{"formula": "Ba3Sr", "case": "(001) film, about 14 Å thick ({110} on the underlying cubic axes), with Ca for the outermost Ba", "xc": "r2SCAN", "calculated band gap [eV]": 0.00}
{"formula": "CoCu8", "sg": "I4/mmm", "case": "(001) surface, 3.6 Å film", "xc": "HSE06", "calculated band gap [eV]": 0.00}
{"formula": "BiAs3Se6 (0 1 0) surface", "sg": "No. 11", "case": "d_slab = 5.7 Å", "xc": "HSE06", "calculated band gap [eV]": 0.99}
{"formula": "Co4PtNi8 (1 0 0) surface", "sg": "No. 12", "case": "d_slab = 7.8 Å", "xc": "HSE06", "calculated band gap [eV]": 0.00}